Simulation summary

Ag2In2SeTe3 [No. 5] was studied in r2SCAN+D3(BJ), where its E_form equals -0.37 eV atom⁻¹.
Within r2SCAN meta-GGA, AlCu3Ga2O6 [No. 12] is found to have a cell volume per atom of 10.6 A^3/atom.
YAgS2 [P3m1] was studied in DFT (PBEsol) (remark: without LO-TO splitting), where its highest optical phonon frequency at Γ equals 321 cm^-1.
Within MACE-MPA-0+D3(BJ) (machine-learned potential), Ga2S3TeTl2 [No. 156] is found to have a cell volume per atom of 27.2 A^3/atom.
Within OFR2, Ga2Ir2La [No. 139] is found to have an E_form of -0.78 eV atom⁻¹.
HfS6Sn2 [No. 164] was studied in rVV10, where its lowest optical-branch frequency at the BZ center (negative for an imaginary mode) equals 20.60 cm^-1.
Within LAK, AsBa2Cd4P2Sb [No. 107] (lattice fixed to that of Ba2Ca4P2SbAs) is found to have an electronic DOS in a window of about ±0.2 eV centered on the Fermi energy of 0.330 states/eV per atom.
In experiments on HfO2 (monoclinic, P21/c), the refractive index is 1.88 (film, at 630 nm, sputtered 120 min, 410 nm thick, spectrophotometry). Within G0W0+BSE, monoclinic hafnia [No. 14] (under uniaxial strain of +2% in the [001] direction) is found to have a refractive index at 589 nm including excitonic effects of 2.170.
AlAsInP [No. 156] ([1-100]–[0001] shear strain: +1.5%) was studied in PBE0, where its theoretical band gap Eg equals 2.36 eV.
Within PET-OMAD-S (machine-learned potential), MoRh [P-6m2] is found to have a C44 of 95.77 GPa, a νH of 0.343, an aggregate compressional wave velocity VP of 5.347 km s⁻¹, a polycrystalline transverse sound velocity of 2.614 km s⁻¹ and a Debye temperature from elastic wave velocities of 360.5 K.
Cl6NaRbTe [No. 149] (uniaxially strained by -3.6% along [1-100], zero transverse strain) was studied in vdW-DF-cx, where its theoretical direct gap Eg,dir equals 3.160 eV.
N3NbTiV [No. 8] was studied in r2SCAN meta-GGA, where its electrical resistivity at 300 K equals 47.2 μΩ-cm.
TlInF2 [Imma] was studied in DFT-LDA (remark: doubtful: the cell and its end members may not have kept one structure), where its enthalpy of mixing ΔH_mix from the P4/nmm end members TlF and InF equals -3.715 meV/atom.
CN4Ru4Ta [No. 156] (lattice fixed to that of TaMo4CN4) was studied in r2SCAN meta-GGA, where its electronic DOS in a window of about ±0.2 eV centered on the Fermi energy equals 0.770 states/eV per atom.
Within DFT (PBEsol), AlIn4Sb5 [No. 44] is found to have an incompressibility of 45 GPa.
Sc2BiS4 [C2/m] was studied in DFT (PBEsol) (remark: without LO-TO splitting), where its highest optical phonon frequency at Γ equals 324 cm^-1.
AgLiSe4SiZn [No. 82] was studied in DFT-LDA, where its E_form equals -0.54 eV atom⁻¹.
Within HSE06 hybrid DFT, Ba5OSSb2 [No. 123] is found to have a cell volume per atom of 36.5 A^3/atom.
PtS2Te2Zr [No. 156] was studied in rVV10, where its ρ_calc equals 6.440 g/cm3, its average distance from each atom to its closest neighbor equals 2.670 Å, its lattice constant a equals 3.861 Å, its cell length c equals 12.10 Å and its average distance from the Zr site to its 6 nearest neighbors equals 2.633 Å.
MgS3Te2Zn4 [No. 44] (lattice fixed to that of CdZn4S3Te2) was studied in DFT (PBEsol), where its theoretical band gap Eg equals 0.89 eV.
Cu3Nb4 [No. 191] was studied in MACE-MPA-0 (machine-learned potential), where its incompressibility equals 169 GPa.
cubic perovskite BaMoO3 was studied in PBEsol+DMFT, where its largest local d moment surviving at long times in the paramagnet equals 0.582 μ_B, its maximum instantaneous local moment of a d shell equals 1.801 μ_B and its effective mass enhancement equals 1.597.
IrLiSnZr [No. 216] was studied in DFT (PBEsol), where its hole effective mass mh* harmonically averaged over directions equals 0.663 m_0, its G_VRH equals 79.03 GPa, its Young's modulus E in the Hill approximation equals 202.1 GPa, its C11 equals 220.7 GPa and its C12 equals 118.0 GPa.
ZnCd3SeTe3 [R3m] was studied in r2SCAN+SOC, where its theoretical direct gap Eg,dir equals 0.332 eV.